First-principles data

| Crystal | Space group | System | Theory | Remark | Result |
|---|---|---|---|---|---|
| α-aluminium oxide | - | N–Cu complex (N_O–Cu_i), charge +3, spin 3/2, about C1 symmetry, nucleus: Cu with 5 O at 1.91 to 1.98 Å, 1 N at 1.93 Å and 1 Al at 2.28 Å, part of the defect, 1.93 Å from the atom with the most spin | r2SCAN on HSE06 geometries | not checked against measurements | C_Q(⁶³Cu) 29.6 MHz |
| diamond-cubic Ge | Fd-3m | Cu on Ge's site, at the measured lattice, charge -1, spin 1, about C3v symmetry, nucleus: Cu with 4 Ge at 2.31 to 2.35 Å, part of the defect and with the most spin | DD-PBE0 on HSE06 geometries | not checked against measurements; the ground state is unsure; probably depends on the cell's size; sensitive to the k-mesh; rough, as it's sensitive to the k-mesh | C_Q(⁶³Cu) 24.0 MHz |
| baddeleyite-type hafnium dioxide | - | Al–Cu complex (Al_Hf–Cu_i), charge -1, spin 1/2, about C1 symmetry, nucleus: Cu with 2 O at 1.92 to 1.95 Å, 1 Al at 2.53 Å and 3 Hf at 2.60 to 2.84 Å, part of the defect and with the most spin | hybrid DFT (HSE06) | not checked against measurements; this charge is never the stable one | C_Q(⁶³Cu) -47.2 MHz; η 0.75 |
| low quartz (silicon dioxide) | - | Zr–Cu complex (Zr_Si–Cu_i), charge +2, spin 1/2, about C1 symmetry, nucleus: Cu with 4 O at 1.88 to 2.28 Å, part of the defect and with the most spin | DD-PBE0 on HSE06 geometries | not checked against measurements; the sign means little, as η is near 1 | C_Q(⁶³Cu) 85.3 MHz |